DFT results

Compound  Symmetry  System  Method  Remark  Result
the gas-phase ligand exchange MoO2I2 + Al(C2H5)3 → MoO2(C2H5)I + Al(C2H5)2I  -  -  transition-state theory with Eckart tunneling on PW6B95-D3(BJ)//ωB97X-D3(BJ)  not checked against measurements; overstated, as the saddle lies below the reactants  log₁₀ of the second-order rate constant (cm³ molecule⁻¹ s⁻¹) in the infinite-pressure limit at 100 °C -10.1; log₁₀ of the second-order rate constant (cm³ molecule⁻¹ s⁻¹) in the infinite-pressure limit at 200 °C -11.3; log₁₀ of the second-order rate constant (cm³ molecule⁻¹ s⁻¹) in the infinite-pressure limit at 300 °C -12.2; log₁₀ of the second-order rate constant (cm³ molecule⁻¹ s⁻¹) in the infinite-pressure limit at 400 °C -12.8
clean monoclinic HfO2(-111) surface  -  C atom (in C12H10Co2O6; bonded to O, C and 2 Co) of reacted dicobalt hexacarbonyl tert-butylacetylene (rearranged), surface coverage 0.76 nm⁻²  r2SCAN on r2SCAN+rVV10 geometries  other products may be lower  ground-state Bader charge of C 0.65 e
aqueous cleavage of the Si-H bond of Si-H at a corner of a ten-atom cage cut from silicon and capped with H, as on a (111) face (a cluster model of silicon) by water (helped by NH3)  -  extra explicit waters: 3, etchant: 1 M, mechanism: associative  ωB97M-V/C-PCM//B3LYP-D4  this method missed its lab check  overall free-energy barrier ΔG‡ (25 °C, largest climb from the reactants or any earlier minimum) 129.1 kJ mol⁻¹; log10 of the Eyring rate constant per bond (s⁻¹) at 25 °C and 1 M etchant -9.8
reaction Ti(cyclo[CCHCHCHCH])(Cp)* → Ti(Cp)* + cyclo[CCHCHCHCH]* on Si/Ti-terminated C54-TiSi2(131) (axes a < b < c)  -  -  rev-vdW-DF2  this method puts whole depositions too far uphill; an adsorbate's ring lies on the surface, and has nearly left its metal  reaction energy at infinite separation of the adsorbed species -0.05 eV
C on Hf's site near the interface of amorphous HfO2 on amorphous InGaZn4O7  -  1.2 Å into the amorphous HfO2 from interface 1, at a site bonded to 5 O  HSE06  one site in one model; includes a wider rearrangement of the stack; involves a charge at which the stack's own anions bond to each other; this method missed its lab check  U_eff (q = +1) -1.32 eV
reactant-side complex (gas-phase oxidative addition, Ru(CH2CHCH2)2 + CH4 → RuH(CH2CHCH2)2(CH3))  -  spin-zero state  ωB97X-D3(BJ)  -  molar entropy at 298 K and 1 bar referenced to the isolated reactants -128.1 J/(mol K); Hirshfeld partial charge summed over the first reactant's atoms -0.06 e
an extra Co atom in amorphous SiO2 of low density  -  mean over cells' lowest sites  HSE06 on r2SCAN geometries  not checked against measurements; the glass is a bond-switching model  double donor level (+2/+1) above E_v 2.68 eV; donor level (+1/0) above E_v 5.17 eV; acceptor level (0/-1) above E_v 5.75 eV
MgZnSe2  P-4m2  As on Se's site, an ordered alloy  DD-RSH-CAM  this method missed its lab check on levels  emission bandwidth at 300 K for electron capture by a center of charge 0 0.43 eV